MgHg2Cd3Zn2 (Amm2) | DFT (r2SCAN) | magnetic moment 0.0 μB/atom
Ca3SbN (Pm-3m, no. 221) | hybrid DFT (HSE06) | magnetic moment 0.0 μB/atom
CaRe2O8 (P-3m1, no. 164) | hybrid DFT (HSE06) | magnetic moment 0.0 μB/atom
AlSeBr (P2_1/c, no. 14) | r2SCAN+rVV10 | magnetic moment 0.0 μB/atom
LaPdSi (P2_13, no. 198) | DFT (PBEsol) | magnetic moment 0.0 μB/atom
BaInSnP2 (P-3m1, no. 164) | DFT (r2SCAN) | magnetic moment 0.0 μB/atom
Li4Mg2AlSi (R-3m, no. 166) | DFT (r2SCAN) | magnetic moment 0.0 μB/atom
KTl2AlF6 (Fm-3m, no. 225) | DFT (r2SCAN) | magnetic moment 0.0 μB/atom
BaPb2P2 (P-3m1) | DFT (r2SCAN) | magnetic moment 0.0 μB/atom
CaPtSn (F-43m) | DFT (PBE) | magnetic moment 0.0 μB/atom
La2WO6 (I-42m, no. 121) | DFT (r2SCAN) | magnetic moment 0.0 μB/atom
Th2Al2C3 (C2/m, no. 12) | DFT (r2SCAN) | magnetic moment 0.0 μB/atom
NaAu (R-3m, no. 166) | DFT (PBEsol) | magnetic moment 0.0 μB/atom
MgSn (P4/mmm, no. 123) | DFT (PBEsol) | magnetic moment 0.0 μB/atom
Li3RhAl2 (P3m1, no. 156) | DFT (r2SCAN) | magnetic moment 0.0 μB/atom
Sr4Bi2O (I4/mmm, no. 139) | r2SCAN+rVV10 | magnetic moment 0.0 μB/atom
PaCoGa2 (Cmcm, no. 63) | DFT (r2SCAN) | magnetic moment 0.0 μB/atom
CdCl (Cmc21) | r2SCAN+rVV10 | magnetic moment 0.0 μB/atom
CaPt2Ga2 (I4/mmm, no. 139) | DFT (PBEsol) | magnetic moment 0.0 μB/atom
SrPdAs2 (Pmmm, no. 47) | r2SCAN+rVV10 | magnetic moment 0.0 μB/atom
LuScSe3 (R-3, no. 148) | optB88-vdW | magnetic moment 0.0 μB/atom
LiBaInAs2 (I-4m2, no. 119) | hybrid DFT (HSE06) | magnetic moment 0.0 μB/atom
Y2MgRh (Fm-3m, no. 225) | DFT (r2SCAN) | magnetic moment 0.0 μB/atom
Hf2Ge2Te5Se (Cm) | r2SCAN+rVV10 | magnetic moment 0.0 μB/atom
Na2Hf2CBi2 (I4/mmm) | DFT-LDA | magnetic moment 0.0 μB/atom
TlLaSe4 (P4/n) | DFT (r2SCAN) | magnetic moment 0.0 μB/atom
Ge7SiAs8Se8 (Fdd2) | r2SCAN+rVV10 | magnetic moment 0.0 μB/atom
HgPd2PtS4 (P2_1/c, no. 14) | DFT (r2SCAN) | magnetic moment 0.0 μB/atom
RbNaTa2O6 (Amm2, no. 38) | DFT (r2SCAN) | magnetic moment 0.0 μB/atom
Sb2OS2 (P4/nmm, no. 129) | optB86b-vdW | magnetic moment 0.0 μB/atom
Ac2NiPd (Pmma, no. 51) | DFT (r2SCAN) | magnetic moment 0.0 μB/atom
Tl2MnVBr6 (P2_1/c, no. 14) | r2SCAN+U+rVV10 | magnetic moment 0.8 μB/atom